Computed values

## amorphous In-Ga-Zn-O (In:Ga:Zn = 1:3:2), O atom (neighbours Ga at 1.91 Å (which has 4 O), Zn at 1.97 Å (3 O), Zn at 2.15 Å (4 O), In at 2.16 Å (5 O)), defect-free quenched configuration #8, spectral broadening 1 eV, measured ZnO peak used as the energy calibration standard
LAK with a full core hole on r2SCAN geometries results
remark: such values missed their lab check; a learned potential made the glass
oxygen K-edge XAS onset (0.25 Mb cross-section threshold): 532.25 eV
O K-edge absorption centroid position in the 528–548 eV window: 538.51 eV
position of the 1st of 2 absorption peaks at the O K edge: 533.8 eV
O K-edge absorption peak energy (2nd of 2 peaks): 538.8 eV

## amorphous ternary oxide containing gallium and zinc in a mole ratio of 5 to 1, O atom (neighbours Ga at 1.81 Å (which has 4 O), Ga at 1.88 Å (4 O), Ga at 1.88 Å (5 O)), pristine structure from quench run 5
r²SCAN results
remark: not checked against measurements; a learned potential made the glass
initial-state O 1s core-level shift (CLS) from the mean O binding energy in the defect-free film: -0.02 eV

## InP (F-43m, No. 216), silicon on the phosphorus sublattice at the In-core 90° Shockley partial dislocation, Burgers vector 1/6⟨112⟩, line along ⟨110⟩, glide plane (111), core structure: glide set, with the double-period reconstruction, one defect per 16.7 Å of line
r²SCAN results
remark: this method missed its lab check in Si; includes the potential of a charged line, which depends on the cell
defect–dislocation interaction energy, attraction counted as positive, Fermi energy 0.54 eV above the valence band edge: 0.83 eV
defect–dislocation interaction energy, attraction counted as positive, Fermi energy 1.03 eV above the valence band edge: 0.26 eV

## low-density amorphous InGaZnO₄ (5.53 g/cm³), O atom (neighbours Ga at 1.83 Å (which has 4 O), Zn at 1.91 Å (4 O), Zn at 1.97 Å (4 O); 2.53 Å from the defect) at an O vacancy (charge 0; the missing O was bonded to 2 In and 2 Zn; nearest metals In at 1.6 Å, In at 1.9 Å, Zn at 2.4 Å, Zn at 3.1 Å and Ga at 3.6 Å)
r2SCAN with a full core hole results
remark: such values missed their lab check; a learned potential made the glass
change in oxygen K-edge X-ray absorption onset energy from that of the same atom without the defect: -0.42 eV
shift in the center of gravity of the O K-edge absorption relative to the same atom without the defect: -0.26 eV

## Si₃₂P₄O₇₄ model of phosphosilicate glass with one phosphorus atom per eight silicon atoms, reaction Si-O + H2S → Si-SH + H-O of one molecule with one Si-O bond, in the product structure for one 1.63 Å bond of the attacked SiO4 unit, selected for low transition-state energy, the leaving O bridging 2 Si at an angle of 127°
r2SCAN+rVV10 results
remark: the glass is a bond-switching model
distance between the attacked Si and the leaving O: 2.90 Å
separation between the Si under attack and the incoming molecule's S: 2.15 Å
distance between the S of the molecule and the transferred H: 2.17 Å
interatomic distance between the departing O and the migrating H: 0.98 Å

## Mo (Im-3m, No. 229), random substitution of molybdenum by manganese, 3.0 per 100 host sites, ferromagnetic initial configuration
r2SCAN on PBEsol geometries results
remark: this functional tends to overestimate metals' moments
site-averaged absolute magnetic moment: 0.13 μ_B
maximum magnitude of the on-site magnetic moment: 3.23 μ_B

## Al(N(CH3)2)3 adsorbed on Al/Ni-terminated NiAl(110) precovered with 3.7 PF3 per nm², cell cross-section 1.64 nm^2
rev-vdW-DF2 results
remark: the layer rearranges into a higher form than its reference, and a lower one may exist
shortest interfacial Al–Ni bond, adsorbate Al to surface Ni: 2.41 Å
shortest Al_ads–Al_surf distance: 2.88 Å
shortest interfacial N–Al bond, adsorbate N to surface Al: 2.02 Å
maximum Al–N bond distance in the adsorbate: 1.99 Å
maximum C–N bond distance in the adsorbate: 1.48 Å

## a bilayer of GaSe-type Ga2SSe (S-Ga-Ga-Se from the bottom) sliding from AbbA BccB to AbbA CaaC stacking, sites lettered from the bottom, anions in capitals
rev-vdW-DF2 results
remark: not checked against measurements; sensitive to the choice of valence shells
interlayer binding energy (in AbbA BccB stacking): 15.76 meV/Å²
sliding barrier (out of AbbA BccB stacking): 15.39 meV per unit cell
sliding barrier per area (out of AbbA BccB stacking): 1.303 meV/Å²
sliding barrier (out of AbbA CaaC stacking): 12.05 meV per unit cell
peak interlayer shear stress (out of AbbA BccB stacking): 301 MPa

## polar orthorhombic (Pca21) HfO2 with La on 12.5% of the cation sites and compensating vacancies on 3.12% of the O sites, clamped to the polar phase's (001) plane at -2% biaxial strain, in its own lowest orientation, one quasi-random Hf28La4O62 cell
GGA-PBEsol results
remark: not checked against measurements
shortest cell edge in the pseudocubic setting: 4.989 Å
median of the three pseudocubic lattice parameters: 5.156 Å
largest pseudocubic lattice parameter: 5.309 Å

## clean (-111)-oriented monoclinic HfO₂ surface, C atom (bonded to H and 3 F) of intact adsorbed CHF3, surface concentration Γ = 0.76 nm⁻²
HSE06 ΔSCF on r2SCAN+rVV10 geometries results
remark: not checked against measurements; less sure, as electrons probably drifted into a level that the hole pulls down
ΔEb(C 1s) relative to the C site with bonds to H and 3 F in an isolated CHF₃ molecule: -1.07 eV

## H in an interstitial position in amorphous In-Ga-Sn-Zn oxide (In:Ga:Sn:Zn = 2:1:1:2), N = 145 atoms, sample 1
r2SCAN + transition-state theory results
remark: a learned potential made the glass; the activation energy is too high, to judge by measurements on In-Ga-Zn oxides
common logarithm of the defect's diffusion coefficient in cm² s⁻¹, charge state +1, 100 °C: -18.3
common logarithm of the defect's diffusion coefficient in cm² s⁻¹, charge state +1, 200 °C: -14.7
common logarithm of the defect's diffusion coefficient in cm² s⁻¹, charge state +1, 300 °C: -12.4
common logarithm of the defect's diffusion coefficient in cm² s⁻¹, charge state +1, 400 °C: -10.8

## oxygen interstitial near the interface between orthorhombic Hf₀.₅Zr₀.₅O₂(100) and amorphous SiO₂, a-SiO₂, 1.2 Å from interface 1, bonding 1 O + 1 Si (charge +2) / 1 Hf + 1 Si (charge -2)
HISS results
remark: one site in one model; not converged with the cell's size; the same calculation in HSE06 missed its lab check
effective electron correlation energy, U_eff, of the defect in charge state -1: -0.67 eV

## 2H-AlN, Zr_{Al}-V_{Al} associate, charge -1, spin 1/2, about C1 symmetry, nucleus: Al with 4 N at 1.87 to 1.90 Å, 1.87 Å from the atom with the most spin
HSE results
remark: the isotropic part lacks core polarization
principal ²⁷Al hyperfine coupling of smallest magnitude: -27.4 MHz
intermediate-magnitude principal value of the ²⁷Al hyperfine tensor: -30.4 MHz
²⁷Al principal hyperfine constant Aii (largest in magnitude): -30.9 MHz

## antiparallel CdCl₂/HfSe₂ heterobilayer with AbC BaC stacking (CdCl₂ on top), stacking listed bottom to top, anions in uppercase, layers strained to a common in-plane lattice constant
optB86b-vdW results
remark: not checked against measurements
VBM energy with the top-side vacuum level set to zero: -5.661 eV
E_CBM w.r.t. the vacuum above the top surface: -5.079 eV

## alpha-cristobalite SiO₂ (101) surface, single silanol coverage 4.9 /nm², reaction O-VCl3* + H2O → O-VCl2(OH)* + HCl (co-reactant's ligand exchange; following O-H* + VCl4 → O-VCl3* + HCl; the grafted V is bonded to one O and one OH of the surface), periodic surface cell, 1.63 nm²
transition-state theory on HSE06-D3(BJ)//r2SCAN+rVV10 results
remark: r2SCAN+rVV10 missed its lab check on barriers; the products lie above the transition state
log₁₀ of the first-order rate constant for reaction from the adsorbed state, in s⁻¹, at 400 °C: 7.4

## Co₂Si (Pnma, No. 62), random distribution of interstitial oxygen, 3.1 per 100 host sites, ferromagnetic initial configuration
GGA-PBEsol results
root mean square deviation (RMSD) of atomic positions from the lattice sites: 0.11 Å
largest principal lattice strain in any cell vs. the perfect crystal at the same volume (±2 points): 0.8 %
mean coordination number (CN) of an interstitial with Si atoms: 2
mean coordination number (CN) of an interstitial with Co atoms: 4